Calculated properties

According to r2SCAN+rVV10, a bulk PbTiO3 crystal with tetragonal P4mm symmetry (zero external stress) (remark: not checked against measurements) has an edge a of its 5-atom cell of 3.879 Å, an edge b of its 5-atom cell of 3.879 Å and an edge c of its 5-atom cell of 4.179 Å.

At the r2SCAN+rVV10 level, a bulk BaTiO3 crystal with tetragonal P4mm symmetry (at -0.6% biaxial strain in its (001) plane) (remark: not checked against measurements) shows an edge a of its 5-atom cell of 3.941 Å, an edge b of its 5-atom cell of 3.941 Å and an edge c of its 5-atom cell of 4.094 Å.